Computed values

crystal & symmetry & theory & remark & ΔH_f [eV atom⁻¹] \\
\hline
Ga2Te5 & C2/m & DFT (PBEsol) & - & -0.05 \\
Cd2Zn5Se7 & R3m & MACE-MPA-0 (machine-learned potential) & - & -0.68 \\
Rh4Ru & R-3m & DFT (PBEsol) & - & 0.01 \\
TiPtGeSi & Pmn21 & optPBE-vdW & - & -0.42 \\
LiRuSe3 & R-3 & vdW-DF & doubtful: it includes the strain energy of another functional's geometry & -0.36 \\
Pb3SnHg2Te6 & P3m1 & DFT (PBEsol) & - & -0.23 \\
GeSiO4 & F-43m & RPA@r²SCAN & - & -2.35 \\
CeZnIn & P63/mmc & HSE06 hybrid DFT & doubtful: it includes the strain energy of another functional's geometry & -0.47 \\
Co2NiCuAl4 & Amm2 & r²SCAN+rVV10 & - & -0.47 \\
Ni6ZnGe & P-6m2 & r2SCAN meta-GGA & - & -0.17 \\
CaNbNO2 & I4/mcm & DFT-LDA & - & -2.85 \\
InPd6Te & P4/mmm & HSE06 hybrid DFT & - & -0.52 \\
Mn2CoPt2Cu3 & Amm2 & PET-OMat-S (machine-learned potential) & - & -0.13 \\
CdInBr3 & Pnma & MACE-MPA-0 (machine-learned potential) & - & -0.95 \\
TaAu6Sb & P4/mmm & DFT (PBEsol) & - & 0.08 \\
PdAuSn4 & P4/mmm & DFT (PBEsol) & - & -0.29 \\
LiIrF6 & R-3m & DFT (PBEsol) & - & -1.74 \\
BaLaAlO4 & I4mm & RPA@r²SCAN & doubtful: it includes the strain energy of another functional's geometry & -3.37 \\
C28H14Cl2N4 & P-1 & rVV10 & - & -0.02 \\
Mg4ZnS5 & R-3m & r2SCAN meta-GGA & - & -1.47 \\
Ti3Te4 & C2/m & DFT (PBEsol) & - & -0.77 \\
Ba2NiLi3Si2 & P3m1 & MACE-MPA-0 (machine-learned potential) & - & -0.27 \\
BaAl2Zr2O8 & P-3 & r2SCAN meta-GGA & - & -3.39 \\
La6Co2Pd & P-31c & DFT (PBEsol) & - & -0.16 \\